Simulation summary

- the aqueous conversion of [Ru(C2H5O7P2)(OH)(H2O)2] (octahedral, triplet, ligand bound by 1 alcohol O and 2 phosphoryl O, protonated at phosphoryl O ×2) to [Ru(C2H6O7P2)(OH)2(H2O)2] (octahedral, triplet, ligand bound by 2 phosphoryl O, protonated at alcohol O and phosphoryl O ×2), balanced by liquid water; ligand, in any protonation state: 1-hydroxyethane-1,1-diphosphonate: ωB97M-V/SMD//B3LYP-D4 with 12 explicit outer waters and a learned potential's vibrations (remark: not checked against measurements; unsure by about 10 kJ/mol) standard Gibbs energy change at 25 °C 27.0 kJ/mol
- aqueous conversion of [Cu(NO3)3]²⁻ (distorted trigonal planar, singlet, ligand bound by 3 O) to [Cu(NO3)3(H2O)]²⁻ (tetrahedral, singlet, ligand bound by 3 O), balanced by liquid water; ligand, in any protonation state: nitrate: PBE0-D3(BJ)/SMD//B3LYP-D4 with no outer waters (remark: not checked against measurements) standard Gibbs energy change at 25 °C 5.0 kJ/mol